With PBE, we obtain for ordered ZnS0.5Te0.5 (P3m1) (-3% biaxial (0001) strain at constant perpendicular cell length) an elastic strain energy of 20.16 meV atom⁻¹ and an average of the two in-plane principal stresses (tension taken as positive) of -4.332 GPa.
Calculations on rhombohedral Sb (R-3m) (+1% uniaxial strain along [1-100]) with PBE+D3(BJ) yield an elastic strain energy of 0.485 meV atom⁻¹ and a uniaxial tensile stress (negative in compression) of 0.542 GPa.
Calculations on ordered Sn0.5Ge0.25Si0.25 (P-4m2) (+3.6% biaxial (001) strain at constant perpendicular cell length) with r2SCAN yield an elastic strain energy of 26.79 meV atom⁻¹ and an average of the two in-plane principal stresses (tension taken as positive) of 4.081 GPa.
With r2SCAN, we obtain for B3 AlSb (+4.5% biaxial strain parallel to (001)) an elastic strain energy of 30.05 meV atom⁻¹ and an average of the two in-plane principal stresses (tension taken as positive) of 3.455 GPa.